Simulation summary

r²SCAN+rVV10 gives PmPr2Rb3S6 in C2/m, No. 12 a b-axis hole mass m_h,b of 0.73 mₑ, a m*_h,a of 0.73 mₑ and an effective mass of holes along c* of 3.8 mₑ.

r²SCAN gives SnIn6Ag2 in C2/m, No. 12 an imaginary dielectric function ε_2 (interband only) at 3 eV of 7.9 and an imaginary dielectric function ε_2 (interband only) at 5 eV of 1.8.

r²SCAN gives PdRh5V3 in P63/mcm, No. 193 a Pd NQCC (absolute value) of 60.6 MHz and a highest pure quadrupole resonance frequency of palladium of 18.2 MHz.

r²SCAN gives K2MgSe2O6 in R-3m, No. 166 a calculated E_g (direct) of 5.14 eV.

r²SCAN+rVV10 gives CdBiSb in C2 a G-modulus of 12.4 GPa, a tensile modulus of 33.2 GPa, a lateral contraction ratio ν of 0.34, a density ρ of 7.98 g cm⁻³, a bulk modulus B of 33.2 GPa and an elastic anisotropy (universal index) of 5.5.

r²SCAN predicts that Nb8Li7O24 in P1, No. 1 has a m_h* (6° from a) of 4.0 mₑ, a hole effective mass along a direction 7° from [011] of 8.5 mₑ and a hole effective mass along a direction 2° from [01−1] of 37 mₑ.

r²SCAN predicts that AlB2-type holmium diboride has a Ho 5d contribution to N(E_F) in states per eV per Ho atom of 0.53 and a B 2p contribution to N(E_F) in states per eV per B atom of 0.14.

r²SCAN+U shifted to the HSE06 gap predicts that Cr2SiO4 in Fddd has a refractive index at 589 nm for light polarized along a of 1.90, a refractive index for 589 nm light polarised parallel to the b-axis of 2.01 and an index of refraction along c at a wavelength of 589 nm of 1.92.

r²SCAN gives BiRh4Ba2Sb3 in P-4m2, No. 115 a ρλ along the worst axis of 67.5 ×10⁻¹⁶ Ω m².

r²SCAN predicts that Zn2AgMg8 in C2/m, No. 12 has a per-atom electron population of the occupied Ag(4d) states of 9.9, a centre of gravity of the occupied Ag 4d states with respect to the Fermi energy of -5.50 eV, a per-atom electron population of the occupied Zn(3d) states of 10 and a centre of gravity of the occupied Zn 3d states with respect to the Fermi energy of -7.61 eV.

r²SCAN gives GaPtRhNi in I-4m2, No. 119 a nickel site moment of 0.99 Bohr magnetons, a rhodium site moment of 0.41 Bohr magnetons and a platinum site moment of 0.17 Bohr magnetons.

r²SCAN predicts that Sn2AuBa in C2/c, No. 15 has a CIE 1976 lightness of 78, a color coordinate a* of -1, a CIELAB b* of 1 and a chroma C* of 2.

r²SCAN gives PtNiMgSc in F-43m, No. 216 an average Sc Bader charge of 1.61 e, an average Mg Bader charge of 1.59 e, an average Ni Bader charge of -0.93 e and an average Pt Bader charge of -2.27 e.

r²SCAN+rVV10 predicts that C32H28MnO10 in P-1, No. 2 has an electron effective mass parallel to the layers of 10 mₑ, an electron density-of-states effective mass of 6.8 mₑ, a N_c at 300 K of 4.4e+20 cm^-3, a CB1–CB2 separation within the CBM spin channel of 0.01 eV, a m_dh* of 14 mₑ and a valence band effective density of states N_v at 300 K of 1.3e+21 cm^-3.

r²SCAN+rVV10 predicts that C12H10CdN2O8 in P2/c, No. 13 has a V/N of 9.7 Å^3/atom.

r²SCAN+rVV10 gives PdTe4 in Pmna, No. 53 an imaginary dielectric function ε_2 (interband only) at 3 eV of 12 and an imaginary dielectric function ε_2 (interband only) at 5 eV of 3.3.

r²SCAN predicts that RhCo2Nb8Sb4 in I-42m, No. 121 has a main component V_zz of the EFG tensor at Nb of 5.95 ×10²¹ V/m², an asymmetry parameter of the electric field gradient at Nb of 0.73, a Nb NQCC (absolute value) of 46.0 MHz, a highest pure quadrupole resonance frequency of niobium of 7.33 MHz, a main component V_zz of the EFG tensor at Co of 0.76 ×10²¹ V/m² and an asymmetry parameter of the electric field gradient at Co of 0.47.

r²SCAN predicts that AgPaSbN in P4/nmm, No. 129 has a solar energy absorption of an opaque layer of 50 %, a luminous transmittance of a 10 nm thick film of 22 %, a width of the hyperbolic region of 0.00 eV and a mean imaginary part of the interband dielectric function from 800 to 2500 nm of 16.

In experiments on Ni3Cs4F10 (Cmce), the Néel temperature is 15 K. r²SCAN+U gives Ni3Cs4F10 in Cmce, No. 64 a critical temperature for antiferromagnetic order of 16 K, a magnetic transition temperature (MFA) of 82 K, a Curie–Weiss temperature of -41 K, a bandwidth of the spin-wave dispersion of 24 meV and a largest spin-wave velocity of 3.7 km s⁻¹.

r²SCAN+U+rVV10 predicts that K4MnRu4(CO3)8·8H2O in P-1 has a valence band effective density of states N_v at 300 K of 9.6e+20 cm^-3, a spacing between the uppermost valence band and the next one of like spin of 0.01 eV and an energy offset to the valence-band maximum of the other spin channel of 0.25 eV.

r²SCAN predicts that the 121Sb Mössbauer resonance in Rh4Ge3Sb in Pm, No. 6 has a δ_IS (Sb, rel. to InSb) of 1.51 mm/s, a Sb Mössbauer quadrupole coupling constant e²qQ of 6.00 mm/s, a main component V_zz of the EFG tensor at Sb of -13.7 ×10²¹ V/m² and an asymmetry parameter of the electric field gradient at Sb of 0.07.

r²SCAN predicts that Zn4La5Ba in P4/mmm, No. 123 has a stiffness coefficient c11 of 54.5 GPa, a stiffness coefficient c12 of 20.9 GPa, a stiffness coefficient c13 of 21.5 GPa, a stiffness coefficient c33 of 35.3 GPa, a stiffness coefficient c44 of 15.4 GPa and a stiffness coefficient c66 of 22.4 GPa.

r²SCAN predicts that GaCoGe in Pnma, No. 62 has a wavelength of the dip in reflectivity of 390 nm and a dip reflectivity R_dip of 40 %.

r²SCAN gives Al4Pt2Y in Pnma, No. 62 a compression modulus of 129 GPa.

r²SCAN+U gives Fe3BaCsF12 in C2/c, No. 15 a per-atom electron population of the occupied Cs(5p) states of 6.0, a VBM-referenced center of mass of the occupied Cs 5p partial DOS of -4.92 eV, a per-atom electron population of the occupied Ba(5p) states of 6.0, a VBM-referenced center of mass of the occupied Ba 5p partial DOS of -9.19 eV, a per-atom electron population of the occupied Fe(3d) states of 5.5 and a VBM-referenced center of mass of the occupied Fe 3d partial DOS of -5.25 eV.

r²SCAN+rVV10 shifted to the HSE06 gap predicts that EuGeBr4 in C2 has a refractive index at 589 nm nearly parallel to a* of 1.96, a refractive index for 589 nm light polarised parallel to the b-axis of 2.03 and a refractive index at 9° from [001] at a wavelength of 589 nm of 2.07.

r²SCAN gives FeCeSi2 in P-1, No. 2 a magnetic moment per atom of 0.00 Bohr magnetons per atom.

r²SCAN gives Ni12CuZn3 in P4/mmm a per-atom electron population of the occupied Ni(3d) states of 8.9, a centre of gravity of the occupied Ni 3d states with respect to the Fermi energy of -1.89 eV, a per-atom electron population of the occupied Cu(3d) states of 9.7, a centre of gravity of the occupied Cu 3d states with respect to the Fermi energy of -3.17 eV, a per-atom electron population of the occupied Zn(3d) states of 10 and a centre of gravity of the occupied Zn 3d states with respect to the Fermi energy of -7.30 eV.

r²SCAN gives Au3Ge4 in C2/m, No. 12 a C_abs/V of a small sphere in water (400–700 nm) of 12 μm²/μm³ and a C_abs/V of a small sphere in water (700–1350 nm) of 3.0 μm²/μm³.

r²SCAN predicts that Ag2Cd3P4O14 in P-1, No. 2 has an electron density-of-states effective mass of 0.44 mₑ, a N_c at 300 K of 7.4e+18 cm^-3, a ΔE to next CB of 1.93 eV, a m_h of 5.2 mₑ, a m_dh* of 8.7 mₑ and a valence band effective density of states N_v at 300 K of 6.5e+20 cm^-3.

r²SCAN gives LaScP2O8 in P-3m1, No. 164 a per-atom electron population of the occupied La(5d) states of 1.0, a VBM-referenced center of mass of the occupied La 5d partial DOS of -2.91 eV, a per-atom electron population of the occupied La(4f) states of 0.2, a VBM-referenced center of mass of the occupied La 4f partial DOS of -1.77 eV, a per-atom electron population of the occupied Sc(3d) states of 1.1 and a VBM-referenced center of mass of the occupied Sc 3d partial DOS of -3.86 eV.

r²SCAN gives Pu3MgRb2O12 in R-3m, No. 166 an electron density-of-states effective mass of 12 mₑ, a N_c at 300 K of 1.1e+21 cm^-3, a CB1–CB2 separation within the CBM spin channel of 0.01 eV, a m_h of 17 mₑ, a m_dh* of 9.5 mₑ and a valence band effective density of states N_v at 300 K of 7.3e+20 cm^-3.